Simulation summary

| crystal | space group | case | functional | remark | result |
|---|---|---|---|---|---|
| monoclinic GeGa4Se7 | #7 | neutral Ge monovacancy, 48-atom supercell | HSE06 | - | computed largest eigenvalue gap in the neighborhood of the Fermi level 1.536 eV; computed HOMO-LUMO energy gap ΔE_HL 0.611 eV; cell spin magnetic moment 2 Bohr magnetons; maximum spin magnetic moment on a single atom 0.356 Bohr magnetons |
| rhombohedral Y2Sc3In2N7 (yttrium scandium indium nitride) | #160 | - | r2SCAN | - | a 3.313 Å; lattice parameter c 55.89 Å |
| CaF2-type nickel disilicide | - | (311) surface, d_slab = 14.6 Å | optPBE-vdW | - | electronic DOS in a window of about ±0.2 eV centered on the Fermi energy 0.209 states/eV per atom |
| HfTi3Ge2Si6 | C2 | neutral Ge vacancy (10-fold site), 36-atom cell | PBEsol | - | electronic DOS in a window of about ±0.4 eV centered on the Fermi energy 0.441 states/eV per atom |
| InAl2As3 | Cmc21 | Se substituting for As (next to 3 Al and 1 In), 16.7% Se | r²SCAN+D4 | - | computed largest eigenvalue gap in the neighborhood of the Fermi level 1.385 eV; computed HOMO-LUMO energy gap ΔE_HL 0.000 eV |
| hexagonal Ca3RhGa3Ge2 (calcium rhodium gallium germanide) | #189 | - | r²SCAN+rVV10 | - | electronic DOS in a window of about ±0.2 eV centered on the Fermi energy 0.560 states/eV per atom |
| monoclinic ScAuOSe | #4 | neutral O monovacancy (site 1 of 2), 32-atom supercell | DD-RSH-CAM | doubtful | computed largest eigenvalue gap in the neighborhood of the Fermi level 1.374 eV |
| Y2Sc5N7 | C2/m | (100) surface, 10.2 Å film | HSE06 | - | electron affinity χ 1.86 eV |